Hf3Ti2Sb3 (P63/mcm) was studied in r2SCAN, where its worst-axis ρ_0λ equals 26.4 ×10⁻¹⁶ Ω m². C6H6N4O4 (No. 2) was studied in r2SCAN+rVV10, where its average electron effective mass equals 5.50 m_e. Within r2SCAN, MgBi4O8 (No. 1) is found to have an elastic stiffness C44 of 53.1 GPa, an elastic stiffness C55 of 20.8 GPa, an elastic stiffness C66 of 40.4 GPa, an elastic stiffness C14 of -22.5 GPa, an elastic stiffness C15 of -14.8 GPa and an elastic stiffness C16 of 3.5 GPa. Ba3Ca3As2P4 (P-62m) was studied in HSE06, where its theoretical electronic band gap equals 0.72 eV. Nb2TiSb (No. 40) was studied in r2SCAN, where its shortest Ti–Nb distance equals 2.62 Å, its nearest-neighbour spacing d(Nb–Nb) equals 2.63 Å and its shortest Ti–Sb distance equals 2.92 Å. Within r2SCAN+U, ZnCo2SbO6 (P1) is found to have a 5p orbital population per Sb atom (occupied states) of 1.0, a centroid of the occupied Sb 5p PDOS (E_VBM = 0) of -5.43 eV, a 2p orbital population per O atom (occupied states) of 5.1 and a centroid of the occupied O 2p PDOS (E_VBM = 0) of -3.45 eV. Within r2SCAN, V2Ni9Al (P4/mmm) is found to have a shortest V–Ni distance of 2.44 Å, a nearest-neighbour spacing d(Ni–Ni) of 2.48 Å and a shortest Ni–Al distance of 2.49 Å. pyrochlore Mn2Gd2O7 was studied in r2SCAN+U shifted to the HSE06 gap, where its long-wavelength index of refraction equals 2.48, its high-frequency dielectric constant ε_∞ equals 6.14, its refractive index at a wavelength of 589 nm equals 2.69, its photon energy at which the direct absorption coefficient reaches 1 μm⁻¹ equals 2.70 eV, its theoretical onset energy in excess of the band gap E_g equals 0.29 eV and its photon energy at which the direct absorption coefficient reaches 10 μm⁻¹ equals 2.99 eV.